PW91 predicts that In2AlN3 in Cmc21 (-0.8% biaxial strain in the (100) plane) has a conduction-band effective mass of 0.12 m_e. PBE+U predicts that Ti$_{2}$SrPbO$_{6}$ in Fm$\bar{3}$m, no. 225 (remark: doubtful) has a conduction-band effective mass of 0.74 m_e. PBE gives W$_{2}$S$_{3}$Te in Pmc2$_{1}$, no. 26 (-2.4% [100] uniaxial strain) (remark: doubtful) a conduction-band effective mass of 0.48 m_e. Experiment gives SiO2 (amorphous) an electron mass of 0.5 m_e (film, tunnelling effective mass, thermally grown thin oxide, Fowler-Nordheim tunnelling). PBEsol gives beta-tridymite SiO$_{2}$ ([1$\bar{1}$00], [11$\bar{2}$0] shear strain component = +4.5%) a conduction-band effective mass of 0.59 m_e. PBE predicts that BaSrTi2O6 in Pm (+2.4% biaxial strain in the (100) plane, other dimensions held) has a conduction-band effective mass of 0.71 m_e. GLLB-SC gives SrBa$_{2}$Si$_{6}$N$_{2}$O$_{12}$ in P3, no. 143 (P = 3 GPa) a conduction-band effective mass of 0.51 m_e. PBE predicts that trigonal NbLiO$_{3}$ (+1% [1$\bar{1}$00] uniaxial strain) (remark: doubtful) has a conduction-band effective mass of 1.43 m_e. r2SCAN predicts that Mg2CdCaSe4 in Cm (+2% biaxial strain in the (001) plane) has a conduction-band effective mass of 0.22 m_e. Measurements on TiSrO3 (phase not stated) find an electron mass of 5.1 m_e (7.5e+19 carriers per cm³, 4.2 K, density-of-states, all ellipsoids, n-type hydrogen-reduced, magnetic susceptibility). r2SCAN+rVV10 gives TiSrO$_{3}$ in Imma, no. 74 (biaxial ε$_{∥}$ = -2.4%, (001) plane) a conduction-band effective mass of 0.66 m_e. LDA predicts that NaAgCuF4 in Pc (+2.25% shear strain between [010] and [001]) (remark: doubtful) has a conduction-band effective mass of 2.55 m_e. r2SCAN gives BaCaO6Ti2 in No. 123 (constrained to the BaSrTi2O6 lattice) a conduction-band effective mass of 0.63 m_e. r2SCAN+D3(BJ) predicts that AlB$_{3}$N$_{4}$ in Imm2, no. 44 (P = 1.5 GPa) has a conduction-band effective mass of 0.50 m_e.